Cu2CdGeSSe3 [Cm], at 2 GPa by DFT (r2SCAN) -> lowest Γ-point phonon frequency excluding acoustic modes (imaginary reported as negative) 46.16 cm-1